First-principles data

- disilicon dinitride oxide [#36], Ce atom occupying a Si lattice site (Ce_Si), dopant-favourable growth limit, (Δμ_Ce, Δμ_Si) = (-3.86, -1.6) eV with respect to the elements: r2SCAN with HSE06 band edges (remark: not converged with the cell's size; an unsure finite-size correction; not checked against measurements) charge-state +4 formation energy (EF at the VB maximum) 4.11 eV, charge-state +3 formation energy (EF at the VB maximum) 4.36 eV, charge-state -3 formation energy (EF at the VB maximum) 20.43 eV, charge-state -4 formation energy (EF at the VB maximum) 27.95 eV
- gaseous SiMe2(NMe2)2: PBE0-D3(BJ) permanent electric dipole moment 0.07 D, energy of the highest-lying occupied molecular orbital -5.99 eV, theoretical E_LUMO − E_HOMO 5.73 eV, ZPE 628.7 kJ mol⁻¹, standard molar entropy S°_m(298 K) 477 J/(mol K), harmonic frequency of the mode with the highest IR intensity 2971 1/cm
- the gas-phase reaction Nb2Br10 → 2 NbBr5: ωB97M(2)//PBE0-D3(BJ) (remark: not checked against measurements) heat of dissociation at 298 K 70.4 kJ mol⁻¹
- amorphous InGaZnO_x (In/Ga/Zn molar ratio 5/1/6), O atom (neighbours Zn at 2.00 Å (which has 4 O), In at 2.11 Å (5 O), In at 2.17 Å (5 O), In at 2.26 Å (4 O); 2.55 Å from the defect) at an O vacancy holding one H (charge 0; as H on metal; the missing O was bonded to 2 In and 2 Zn; nearest metals In at 1.8 Å, In at 2.0 Å, In at 2.5 Å, Zn at 2.5 Å and Zn at 2.8 Å): r2SCAN (remark: a learned potential made the glass; it may ionize in a larger cell; this form is never the stable one in HSE06) atomic s spin population ρs in the PAW sphere 0.004 electrons, p-orbital spin population in the atom's PAW sphere 0.043 electrons
- hydrogenated amorphous silicon carbonitride (SiCN:H) with 21% H (modelled as Si46N32C26H28), reaction Si-C + HF → Si-F + H-C of one molecule with one Si-C bond, at one 1.88 Å bond picked as typical, with the attacked Si bonded to 4 C, and the leaving C to 1 H and 3 Si at angles of 92°, 113° and 137° to the bond: r2SCAN on r2SCAN+rVV10 geometries (remark: barely checked against measurements; the glass is a bond-switching model; this glass's gap and easiest reactions may be those of defects; probably about 0.2 eV too low, to judge by coupled cluster on molecules; the highest of 2 saddles) TS energy (relative to the isolated molecule and bare glass) 1.01 eV, reaction barrier measured from the molecule's most stable state beside the bond 0.97 eV
- 4 atomic planes of hcp Re(0001) sandwiched between two fcc Cu(111) electrodes, bottom-to-top order, 16:13:16 commensurate interface supercell (surface cells per layer), max. strain 1.1%, layer-to-layer twist of close-packed rows 14°, then 14°, top and bottom electrodes aligned: r2SCAN (remark: this method missed its lab check; an idealized interface) Re/upper Cu interface work of adhesion 3.29 J/m2
- clean Ru(0001) vs. methylated amorphous SiO2 as a proxy for SiOCH, with Si-CH3 and OH densities of 2.8 and 1.4 nm⁻², initial uptake of tricarbonyl(1,3-cyclohexadiene)ruthenium after the inhibitor butanal (100 Pa; a layer with a one-molecule gap in each cell wherever it stays), 10 Pa precursor partial pressure: transition-state theory on optB88-vdW//r2SCAN+rVV10 (no better than guessing on published processes) (remark: r2SCAN+rVV10 missed its lab check on sticking probabilities; first steps on ideal surfaces, not a film's selectivity; one patch of a glass that a learned potential made; the limits are for a further step that takes 1 s or no time; the slab may have a lower form; this approach missed its lab check on selectivity; uptake on Ru(0001) may be too high) lower estimate of log10 of the relative uptake rate, Ru(0001) vs. SiOCH, at T = 150 °C 4.8, lower estimate of log10 of the relative uptake rate, Ru(0001) vs. SiOCH, at T = 250 °C 3.7, lower estimate of log10 of the relative uptake rate, Ru(0001) vs. SiOCH, at T = 350 °C 3.2, upper estimate of log10 of the uptake rate on Ru(0001) relative to SiOCH at 150 °C 6.3, upper estimate of log10 of the uptake rate on Ru(0001) relative to SiOCH at 250 °C 5.6, upper estimate of log10 of the uptake rate on Ru(0001) relative to SiOCH at 350 °C 4.6
- V-doped 2H-WS2 (P63/mmc) with 2% of W sites substituted (3.7×10²⁰ cm⁻³), periodically doped bulk layered solid, neutral dopants, cell held at the pristine r2SCAN+rVV10 size and shape, no spin-orbit interaction: TASK on r2SCAN+rVV10 geometries (remark: the same calculation in HSE06 missed its lab check) m*h,opt 0.701 m₀, ωp (unscreened) 0.850 eV